Calculated properties

At the HSE06 on r²SCAN geometries level, an In atom (bonded to 5 O; to 6 O without the defect; 2.56 Å from the defect) at an O vacancy (charge +2; the missing O was bonded to 2 In and 1 Zn; nearest metals Zn at 2.2 Å, In at 2.6 Å, In at 2.6 Å, Zn at 2.9 Å and In at 3.1 Å) in amorphous 3:1:2 indium-gallium-zinc oxide (remark: such values missed their lab check, which had only other elements; a learned potential made the glass) shows a ¹¹⁵In quadrupolar coupling constant C_Q of -262 MHz.
According to RPBE//rev-vdW-DF2, BH2 on F-precovered Ir(211) (12.8 F/nm²) (1.09 nm² cell) (remark: the same calculation in rev-vdW-DF2 missed its lab check on clean surfaces; a bond is so stretched that an adsorbate may be little more than its pieces; the layer rearranges into a higher form than its reference, and a lower one may exist) has a reaction energy of formation from gaseous BH3 and gaseous H2 of -0.95 eV.
At the PBEsol ΔSCF on r²SCAN+rVV10 geometries level, a C atom (bonded to 3 H and C; one of 4 alike) of intact adsorbed Hf(NEtMe)4 on clean NiSi(010) slab (Miller indices referred to the Pnma cell with b shortest) (coverage 0.44 per nm²) (remark: not checked against measurements; the thin slab distorts; the surface is metastable, as it has a lower form; a charge-transfer final state, so the main line may lie higher) shows a core-level C 1s binding-energy shift (relative to C bonded to 3 H and C in gaseous Hf(NEtMe)4, after adding the adsorbate-free surface's work function) of 0.61 eV.
At the HSE06 on r²SCAN geometries level, an In atom (bonded to 6 O at 2.07 to 2.29 Å) in amorphous In-Ga-Zn oxide (In:Ga:Zn = 5:1:3) (defect-free, quenched sample 5) (remark: such values missed their lab check, which had only other elements; a learned potential made the glass) shows a ¹¹⁵In quadrupolar coupling constant C_Q of -237 MHz.
According to r²SCAN, the (Mg_Al–Si_Al) defect complex in theta-alumina (charge 0, C1 symmetry, local vibrational mode: the only one, mainly a stretch of O-Si) (remark: its lab check passed, but had no case like this; may lie within the host's longitudinal optical band) has a harmonic vibrational frequency of 999 cm^-1, a harmonic frequency with the defect's ²⁸Si replaced by ³⁰Si of 987 cm^-1 and an ω_harm (¹⁶O→¹⁸O, one O at 1.61 Å from defect Si) of 973 cm^-1.
At the level of a collision-limit estimate on ωB97M-V//PBE0-D3(BJ), the gas-phase reaction Pd(PF3)3 → Pd(PF3)2 + PF3 (remark: not checked against measurements) shows an upper-limit estimate of log10(k∞ / s⁻¹) at T = 200 °C of 8.6, an upper-limit estimate of log10(k∞ / s⁻¹) at T = 300 °C of 10.4 and an upper-limit estimate of log10(k∞ / s⁻¹) at T = 400 °C of 11.7.
At the HISS level, Co_In in bixbyite indium oxide (Ia-3) (on the In site with 6 O neighbours at a mean 2.18 Å, net spin 3 μB at charge +1 and 4 μB at charge 0, in a metastable form at charge +1) (remark: such values missed their lab check) shows an emission FWHM at 0 K for electron capture in charge state +1 of 0.57 eV.
At the r²SCAN molecular dynamics level, the recoil ejection of SiCl from the surface of initially bare Si(100), with buckled dimers (p(2×2)), then modified (added HCl: 1.7 per nm²) (kick along the outward normal to the group SiCl as a whole, which has 3 Si-Si bonds to the surface and whose Si lies 1.94 Å below the highest atom, 1.18 nm² cell at 0 K, one trajectory after a recoil of 9.443 eV) shows a surface-normal KE of SiCl at 9.75 fs of 8.48 eV, a surface-normal KE of SiCl at 20.26 fs of 6.39 eV, a surface-normal KE of SiCl at 33.87 fs of 4.04 eV, a surface-normal KE of SiCl at 49.2 fs of 2.78 eV, a surface-normal KE of SiCl at 66.8 fs of 1.88 eV and a surface-normal KE of SiCl at 91 fs of 1.04 eV.
At the B2GP-PLYP-D3(BJ)//ωB97X-D3(BJ) level, gaseous BMe3(SMe2) (name: (dimethyl sulfide)trimethylboron) (remark: not checked against measurements) shows a first vertical ionization energy of 9.43 eV and a first adiabatic ionization energy of 8.37 eV.
According to LAK with a full core hole on r²SCAN geometries, an O atom (neighbours Ga at 1.83 Å (which has 4 O), Ga at 1.93 Å (5 O), Ga at 2.08 Å (5 O)) in amorphous InGaZnO4 cooled from the melt at 270 K/ps (defect-free, quenched sample 5, 1 eV broadening, energy scale calibrated to ZnO's measured peak) (remark: not checked against measurements; a learned potential made the glass) has an O K-edge XAS peak cross-section (1st of 3 peaks) of 0.93 Mb, an absolute height of the 2nd of 3 peaks in the oxygen K-edge absorption spectrum of 0.99 Mb and an O K-edge absorption cross section at the 3rd of 3 peaks of 0.76 Mb.
At the r²SCAN+rVV10 level, O2/GaAs(110)-(OH,H) with one OH on every top Ga and one H on every top As (coverage 0.74 per nm², intact) (remark: not checked against measurements; the surface is metastable, as it has a lower form; a bond of the surface opens) shows an adsorption energy (negative if bound) of -0.55 eV.
According to GGA-PBEsol, diffusion of the pair of substitutional S and a vacancy on Ru sites along the coincidence interface of RuAl(110) with Ta-terminated WC-type TaN(0001) (matched at 6:10 surface cells, rotated by 24.7°, TaN strained by 1.6% and -0.5%) (remark: the same calculation in r2SCAN missed its lab check; an idealized interface; the defect's lowest form includes an antisite, and might come apart) has a defect segregation energy with respect to bulk RuAl (negative = bound) of -0.92 eV.
At the binary-encounter-Bethe (BEB) theory on Hartree-Fock orbitals with an ωB97M-V threshold level, gaseous Mo(CO)5(NMe3) (name: pentacarbonyl(trimethylamine)molybdenum) (remark: not checked against measurements) shows a total cross section for ionization by electron impact at 8 eV of 0.257 Å², a total cross section for ionization by electron impact at 10 eV of 1.41 Å², a total cross section for ionization by electron impact at 12 eV of 2.52 Å², a total cross section for ionization by electron impact at 15 eV of 4.08 Å², a total cross section for ionization by electron impact at 20 eV of 8.46 Å² and a total cross section for ionization by electron impact at 30 eV of 17.2 Å².
At the r²SCAN+rVV10 level, anatase TiO2 with 1 Dy for Ti and 1 F for O in 16 formula units (lowest arrangement found, stress-free, space group Pm, the ideal anatase cell's axes a ≤ b) (remark: this method missed its lab check; functionals give different space groups; the cell is polar, so this may be a frozen ferroelectric's response) shows a frequency of the a-polarised soft phonon of 249 cm^-1, a soft phonon frequency for polarization along b of 239 cm^-1, a frequency of the soft mode polarized along c of 308 cm^-1, a fraction of the a-axis ionic permittivity due to the soft mode of 0.55, a soft-mode fraction of the ionic dielectric tensor component ε_ion,bb of 0.38 and a fraction of the c-axis ionic permittivity due to the soft mode of 0.22.
According to HISS, interstitial H near the interface of amorphous SiO2 on monolayer MoS2 (0.4 Å into the monolayer MoS2 from interface 2, bonded to 1 O at charge +1, bonded to 1 S at charge -1) (remark: one site in one model; not converged with the cell's size; the same calculation in HSE06 missed its lab check) has a 0/-1 transition energy above the valence-band top of single-layer MoS2 of 1.90 eV.
According to r²SCAN, cleavage through a sheet of Au on Ru sites in the (0001) plane of Ru (P63/mmc) (3.95 Au per nm² or 1 per 4 primitive cells of the plane, neutral cell, cut between atomic planes 2.13 Å apart) has a tensile stress across the cleavage plane when rigidly opened by 2.2 Å of 6.02 GPa.
According to HSE06 ΔSCF on r²SCAN+rVV10 geometries, a C atom (in C2H5; bonded to 2 H and C, and to Si of the surface) of reacted ZnEt2 (split into C2H5Zn (on N) and C2H5 (on Si)) on bare β-Si3N4 (10-10) surface (coverage 0.76 per nm²) (remark: its lab check passed, but had no case like this; other products may be lower) has a C 1s binding energy (referenced to the vacuum level of the adsorbate-free surface, calibrated to one measured line) of 289.92 eV.
At the r²SCAN ΔSCF on r²SCAN+rVV10 geometries level, a C atom (in C4H10NSi; bonded to 3 H and C; one of 2 alike) of reacted SiH3(NEt2) (split into C4H10NSi (on Rh) and 3 × H (on Rh)) on bare Rh(111) slab (coverage 1.01 per nm²) (remark: not checked against measurements; other products may be lower; the hole is probably overscreened in this small cell; a charge-transfer final state, so the main line may lie higher) shows a core-level C 1s binding-energy shift (relative to C bonded to 3 H and C in gaseous SiH3(NEt2), after adding the adsorbate-free surface's work function) of -0.73 eV and a final-state (screening) part of the C 1s shift (relative to C bonded to 3 H and C in gaseous SiH3(NEt2), after adding the adsorbate-free surface's work function) of -1.58 eV.
According to ωB97X-D3(BJ), gaseous CrO2(OH)(OiPr)⁺ (doublet, cation of: hydroxo(isopropoxo)dioxochromium) (remark: the ion is at best metastable) has a Hirshfeld spin density on the hydroxide ligand of 0.00 and a Hirshfeld spin population on the isopropoxide ligand of 0.97.
At the harmonic transition-state theory on r²SCAN+rVV10//rev-vdW-DF2 level, the reaction AlH3(N(CH3)3)* → AlH3* + N(CH3)3* on Al-terminated Al3Ti(110) precovered with 7.1 CH3 per nm² (1.4 nm² cell) (remark: the same calculation in rev-vdW-DF2 missed its lab check on clean surfaces' barriers; the layer has a lower arrangement that the search missed; the search may have missed a lower arrangement of the layer; the layer is metastable; may be too fast, as any rise to the separated fragments isn't counted) shows a log10 γ (reaction probability per gas-phase collision with the surface, no blocking by the layer, 300 °C) of 0.0.
According to DD-r²SCAN, Sc on Hf's site in HfO2 (Pca21) (net spin 2 μB at charge +1 and 1 μB at charge 0) (remark: the same atoms are lower as another defect; such values missed their lab check) has a vertical emission energy for radiative capture of an electron by the defect in charge state +1 of 4.57 eV and a vertical photoionization energy for hole emission from charge state +1 of 2.30 eV.
According to r²SCAN-D4//rev-vdW-DF2, solid Fe(C13H12O) (C13H12O has SMILES [O-]C(CC[c-]1cccc1)=C1C=CC=C1) (molecular crystal, space group P21/c, 4 formula units per primitive cell) (remark: the same calculation in rev-vdW-DF2 missed its lab check on differences between like compounds) has a static sublimation energy without vibrational contributions of 105.8 kJ/mol, an estimated sublimation enthalpy ΔH_sub at 298 K (static ΔE_sub − 2RT) of 100.8 kJ/mol and a dispersion component (D4) of the static energy of sublimation of 57.7 kJ/mol.
According to r²SCAN ΔSCF on HSE06 geometries, a Ga atom (bonded to 3 N at 1.94 to 1.98 Å; 1.9 Å from the defect's centre; 4.0 Å into the Al0.25Ga0.75N from the interface at the N face (000-1) of Al0.25Ga0.75N) at an N vacancy (charge +1; 3.3 Å into the Al0.25Ga0.75N from the interface at the N face (000-1) of Al0.25Ga0.75N) in a stack of Si3N4 on the polar planes of Al0.25Ga0.75N (remark: atoms' shifts narrowly missed their lab check; one small model of the interface) has a ΔBE (Ga 2p, same atom, with defect minus without) of 0.39 eV.
At the PBEsol on HSE06 geometries level, W on Ga's site in wurtzite GaN (P63mc) (charge +1, spin 1, about C3v symmetry, nucleus: Ga with 4 N at 1.94 to 1.98 Å, 3.28 Å from the atom with the most spin, mean of 3 alike) (remark: the isotropic part lacks core polarization) shows an isotropic hyperfine parameter a(⁶⁹Ga) of 55.6 MHz and a Ga-69 dipolar hyperfine constant A_dip (A∥ = A_iso + 2A_dip) of 2.56 MHz.
According to r²SCAN on r²SCAN+rVV10 geometries, the reaction Si-O + HCl → Si-Cl + H-O of one molecule with one Si-O bond in amorphous Al2SiO5 (at one 1.63 Å bond picked as typical, with the attacked Si bonded to 4 O, and the leaving O to 2 Si at an angle of 137° to the bond) (remark: not checked against measurements; a learned potential made the glass; other bonds change too; the search is unsure in glasses with a metal; includes a lasting rearrangement of the glass) has an insertion energy of the intact molecule from the gas phase to a site beside the bond in the empty glass of 0.59 eV.
According to TASK on r²SCAN geometries, Ia-3 In2O3 with 4.8×10²⁰ Se atoms/cm³ occupying 1.04% of the O positions (periodic array of neutral dopants, at the undoped r2SCAN lattice, no spin-orbit coupling) (remark: not checked against measurements) has a computed mean energy of the third-lowest impurity band in the gap (above the valence band edge) of 0.73 eV, a computed bottom of the third-lowest impurity band in the gap (above the valence band edge) of 0.72 eV, a computed top of the third-lowest impurity band in the gap (above the valence band edge) of 0.750 eV, a filling of the third-lowest impurity band in the gap of 100 %, a share on Se of the third-lowest impurity band in the gap of 30 % and a share on Se's neighbors of the third-lowest impurity band in the gap of 7 %.
At the transition-state theory with Eckart tunneling on ωB97M-V//ωB97X-D3(BJ) level, the gas-phase silylation reaction VCl4 + Si2Cl6 → V(SiCl3)Cl3 + SiCl4 (remark: not checked against measurements) shows a log₁₀[k∞(100 °C)/(cm³ molec⁻¹ s⁻¹)] of -47.0, a log₁₀[k∞(200 °C)/(cm³ molec⁻¹ s⁻¹)] of -40.3, a log₁₀[k∞(300 °C)/(cm³ molec⁻¹ s⁻¹)] of -35.9 and a log₁₀[k∞(400 °C)/(cm³ molec⁻¹ s⁻¹)] of -32.7.
At the r²SCAN ΔSCF level, the (Re_Mo–Se_S) defect complex in 2H-molybdenum disulfide (2H polytype, at the measured lattice, charge +1, atom: Se with 1 Re at 2.50 Å, 2 Mo at 2.52 Å and 7 S at 3.16 to 3.22 Å, part of the defect) (remark: such values missed their lab check, which had only other elements) shows a Se 3d BE shift referenced to the selenium-on-sulfur defect with charge 0 of 0.67 eV, a Se 3d BE shift due to initial-state effects, relative to the Se-on-S defect at q = 0 of 0.67 eV and a final-state screening term in ΔEB(Se 3d) relative to Se_S(q = 0) of 0.00 eV.
According to RPBE//rev-vdW-DF2, SiH3SiH2 adsorbed on Mo(321) precovered with 1.8 acac per nm² (1.67 nm² cell, acac: acetylacetonate) (remark: the same calculation in rev-vdW-DF2 missed its lab check on clean surfaces; an adsorbate has partly split; an adsorbed state may be short-lived; the layer has a lower arrangement that the search missed; the clean surface was searched harder than the layer; the clean surface's cell may differ in width) has an E_ads − E_ads(clean surface), positive if weaker of 1.44 eV.
According to ωB97X-D3(BJ), the gas-phase reaction of RhCl(CO)2 with HF giving the oxidative-addition product RhHClF(CO)2 has a ΔrS(298 K, 1 bar) of -137.5 J/(mol K) and a vibrational zero-point term in ΔrH of 3.9 kJ/mol.
According to HSE, the (Ga_Mg–Na_Mg) defect complex in rocksalt magnesium oxide (charge -1, spin 1/2, about C2v symmetry, nucleus: Mg with 6 O at 2.03 to 2.12 Å, 4.31 Å from the atom with the most spin, mean of 2 alike) (remark: this charge is never the stable one) has an e²qQ/h for ²⁵Mg of -4.22 MHz, an EFG asymmetry parameter η of 0.00, a Voronoi spin population of the atom of 0.009 electrons, a s-projected spin magnetization within the atom's PAW sphere of 0.003 electrons, an integrated p spin density inside the atomic PAW sphere of 0.002 electrons and a Nd↑ − Nd↓ in the atom's PAW sphere of 0.001 electrons.
At the r²SCAN-D4//ωB97X-D3(BJ) level, the pre-reaction complex of the gas-phase silylation ScBr3 + SiHCl3 → Sc(SiCl3)Br2 + HBr (singlet) (remark: not checked against measurements) shows an enthalpy relative to the separated reactants at 298 K of -57.7 kJ/mol.